Simulation summary

formula, symmetry, system, method, theoretical smallest direct gap [eV]
ordered Mg₀.₃₇₅Cd₀.₁₂₅Zn₀.₅O, "Pm, No. 6", shear strain of +4.5% between the [001] and [010] directions, DFT-HSE06, 2.800